When K2CoF6 [Fm-3m] (element: K) is calculated with r2SCAN+U, the mean binding energy of K in the voids is 4.97 eV per atom, the mean voltage on filling with K is 4.97 V, the swelling on filling with K is 23.9 % and the energy above rivals once filled with K is -10 meV per atom.
We ran PBEsol on La2MgSi2 [P4/mbm] and found that its formation energy is -0.68 eV/atom.
We ran r2SCAN+rVV10 on RbCuMnTe2 [I-4m2] and found that its formation energy is -0.73 eV/atom.
When CeNi5Ga3 [No. 63] is calculated with r²SCAN, the density is 8.02 g/cm³, the energy above competing phases is 67 meV/atom, the cohesive energy is 4.36 eV/atom and the states at Fermi level is 0.62 per eV per atom.